{"compound": "Ga5Al4 intermetallic", "space_group": "I4/mmm, no. 139", "method": "r²SCAN", "permittivity at 633 nm (ε1)": -63, "permittivity at 633 nm (ε2)": 21}